Simulation summary

Calculations on CrMnFe6 (space group R-3m) with r2SCAN yield an energy of formation of 0.10 eV/atom. Calculations on Sc3Hf2 (space group C2/c) with r2SCAN yield an energy of formation of 0.04 eV/atom. With r²SCAN+rVV10, we obtain for SrBr3 (space group Pmmn) an energy of formation of -1.78 eV/atom. With r2SCAN, we obtain for CrPd12Cu6 (space group R-3) an energy of formation of -0.09 eV/atom. Calculations on AgPuH2Br8 (space group P-1) with r²SCAN+rVV10 yield an energy of formation of -0.81 eV/atom. With r²SCAN+rVV10, we obtain for Rb2AgPSe4 (space group P-1) an energy of formation of -0.76 eV/atom. Calculations on Mg2In2Te5 (space group P-3m1) with r²SCAN+rVV10 yield an energy of formation of -0.68 eV/atom. Calculations on MgZn6Ga8 (space group R-3) with r2SCAN yield an energy of formation of 0.09 eV/atom. With r2SCAN, we obtain for Cu2Si2AsP3 (space group C2) an energy of formation of -0.14 eV/atom. Calculations on La2V2N5 (space group P1) with r2SCAN yield an energy of formation of -1.44 eV/atom. Calculations on YIr2O6 (space group P-31m) with r2SCAN yield an energy of formation of -1.66 eV/atom. With r²SCAN+rVV10, we obtain for FrCdSbTe3 (space group P21/m) an energy of formation of -0.59 eV/atom. With r²SCAN+U, we obtain for SrFeF4 (space group C2/c) an energy of formation of -3.37 eV/atom. With r²SCAN+rVV10, we obtain for RbKEu2As2 (space group P4mm) an energy of formation of -0.96 eV/atom. Calculations on Cs2RbO (space group C2/m) with r²SCAN+rVV10 yield an energy of formation of -0.89 eV/atom. With r²SCAN+rVV10, we obtain for Pa3TeBr7 (space group P3m1) an energy of formation of -1.45 eV/atom.